Computed values

amorphous In2O3, H atom (neighbours In at 1.84 Å (which has 4 O), In at 2.00 Å (5 O); nearest O at 2.50 and 2.50 Å) at interstitial H (charge -1; as H on metal; nearest metals In at 1.8 Å, In at 2.0 Å, In at 3.1 Å, In at 3.2 Å and In at 3.2 Å) by HSE06 on r2SCAN geometries (remark: such values missed their lab check, which had only other elements; a learned potential made the glass; usually not the lowest form at this charge) => NQCC C_Q for ²H 0.069 MHz, electric field gradient asymmetry parameter 0.04
the gas-phase ligand exchange PtH2F4 + AlH3 → PtH3F3 + AlH2F by r2SCAN-D4//ωB97X-D3(BJ) (remark: not checked against measurements; a species has a lower, rearranged form; strong spin-orbit coupling is left out) => ΔH of reaction at 298 K -6.0 kJ/mol
interstitial hydrogen in amorphous tin zinc oxide (Sn:Zn = 2:1), averaged across sites by HSE06 (remark: a learned potential made the glass; not checked against measurements; the RPA puts such levels lower in energy; some of its traps are shallow in r2SCAN, and may ionise in a larger cell) => E_CBM - E(−1/+1) -0.71 eV, EC − ε(+1/-1) after any downhill hop in each charge state -0.76 eV
aqueous conversion of [Cu(NH2OH)3(H2O)3]²⁺ (octahedral, doublet, ligand bound by 1 O on N and 2 amine N, protonated at O on N ×2 and amine N) to [Cu(NH2OH)3(H2O)2]²⁺ (square pyramidal, doublet, ligand bound by 1 O on N and 2 amine N, protonated at O on N ×2 and amine N), balanced by liquid water; ligand, in any protonation state: hydroxylamine by PBE0-D3(BJ)/SMD//B3LYP-D4 with no outer waters (remark: not checked against measurements) => ΔG° at 25 °C 1.1 kJ/mol
aqueous cleavage of the Sn-O bond of Sn(CH3)(OH)2-OSn(OH)2CH3 (a cluster model of a tin-oxo resist) by water (helped by NH3), 3 additional explicit water molecules, 1 M etchant, hydrolysis by ωB97M-V/C-PCM//B3LYP-D4 (remark: this method missed its lab check; the metal has fewer neighbors than in many solids, so may react far more easily than its film; the metal may hold too few waters; ωB97M-V's barriers on metals are below measured ones; forms with a further bridge, which can be much lower, were left out) => effective activation Gibbs energy at 25 °C (maximum rise above the lowest preceding minimum, reactants included) 31.6 kJ/mol, log10 of the reaction rate per bond in 1/s from the Eyring equation at 25 °C with 1 M etchant 7.2
a (100) superlattice of anatase TiO2 and SnO2, 2 and 1 cation planes in turn, stress-free, space group Imma, the ideal anatase cell's axes by PBEsol (remark: the same calculation in PBEsol on the r2SCAN+rVV10 structure missed its lab check) => optical dielectric constant along the a axis 5.73, optical dielectric constant along the b axis 5.52, ε∞ (E ∥ c) 5.52
Mo1 Si2 (space group P6222), C40-type structure, tensile axis [2-1-10], uniaxial stress state by r2SCAN (remark: treated as a metal, though r2SCAN gives it a small gap) => transverse strain perpendicular to the loading direction and to [0001] at 1% tensile strain -0.1 %, transverse strain perpendicular to the loading direction and to [0001] at 2.5% tensile strain -0.2 %, transverse strain perpendicular to the loading direction and to [0001] at 5% tensile strain -0.3 %, transverse strain perpendicular to the loading direction and to [0001] at 7.5% tensile strain -0.4 %, transverse strain perpendicular to the loading direction and to [0001] at 10% tensile strain -0.4 %, transverse strain perpendicular to the loading direction and to [0001] at 12.5% tensile strain -0.4 %
transition state of the gas-phase ligand exchange Sc(Me-amd)Cp2 + SiH3N(CH3)2 → Sc(N(CH3)2)Cp2 + SiH3N(C(CH3)(NCH3))(CH3), singlet path, step 1 of 2; Me-amd: N,N'-dimethylacetamidinate by ωB97X-D3(BJ) => abs(ν_imag) 59 cm-1, sum of Hirshfeld charges on the atoms of the first reactant -0.12 e
NO adsorbate on Ru(0001) predosed with 1.3 cod per square nanometre, 1.59 nm² cell, cod: 1,5-cyclooctadiene by RPBE//rev-vdW-DF2 (remark: the same calculation in rev-vdW-DF2 missed its lab check on clean surfaces; the clean surface's cell may differ in width) => weakening of adsorption relative to the clean surface (positive if weaker) -0.11 eV
a Ga vacancy near the interface of SiO2 on the polar faces of Al0.25Ga0.75N, 5.8 Å into the Al0.25Ga0.75N from interface 1, the metal face, (0001), of Al0.25Ga0.75N against SiO2, at a site bonded to 4 N by HSE06 (remark: one site in one model; not converged with the cell's size; an unsure charge correction; this method missed its lab check) => Franck–Condon (vertical) charge transition level, -2 → -3, above the Al0.25Ga0.75N valence band edge 2.91 eV, reorganization energy in the final charge state, q = -2 → -3 0.76 eV, Franck–Condon (vertical) charge transition level, -3 → -2, above the Al0.25Ga0.75N valence band edge 1.55 eV, reorganization energy in the final charge state, q = -3 → -2 0.59 eV, mass-weighted displacement ΔQ between charge states -2 and -3 2.3 amu^½ Å
a single Co adatom on Mo(211) by PBEsol (remark: the same calculation in r2SCAN+rVV10 missed its lab check on barriers; functionals disagree on its spin) => activation energy for adatom hopping along the easiest direction 0.562 eV, adatom migration barrier for hopping in the second most favourable direction 1.658 eV, Ea for exchange with a surface atom 1.397 eV
short-circuited TiB2/wz-Ga0.67Sc0.33N/TiB2 heterostructure (B-terminated electrodes, all layers (0001)-oriented), film 8 cation planes thick, ordered alloy with zigzag chains of the rarer cation, AlB2-type TiB2 electrodes strained to fit it, single polarization domain by LDA on r2SCAN+rVV10 geometries (remark: the same calculation in HSE06 missed its lab check; the electrode is strained by up to 5.3%; an electrode reconstructed; an interface reacted) => electron SBH at the interface on the tail side of the polarization vector 1.47 eV, φBn at the interface where P points from the film into the electrode 2.32 eV, p-type Schottky barrier with polarisation pointing away from the interface 1.60 eV, p-type SBH (polarization into the interface) 0.75 eV